Calculated properties

zinc-doped BeO, hexagonal BN-like polymorph with planarity enforced, 33.3% cation-site doping, fully relaxed, single Be32Zn16O48 SQS
functional: r2SCAN+rVV10
effective coordination number of Be: 3.0
mean bond length of Be: 1.592 Å
effective coordination number of Zn: 3.4
mean bond length of Zn: 1.908 Å
effective coordination number of O: 2.5
mean bond length of O: 1.621 Å

Hf0.5Zr0.5O2 (polar orthorhombic Pca2₁) doped with Be on 3.12% of the cation sublattice and charge-balanced by vacancies on 1.56% of O sites, 0% biaxial strain relative to the polar phase's (001) plane, lowest-energy orientation for this phase, one Zr16Hf15BeO63 SQS cell
functional: r2SCAN+rVV10
effective coordination number of Be: 3.0
mean bond length of Be: 1.564 Å
effective coordination number of Hf: 6.7
mean bond length of Hf: 2.127 Å
effective coordination number of Zr: 6.6
mean bond length of Zr: 2.142 Å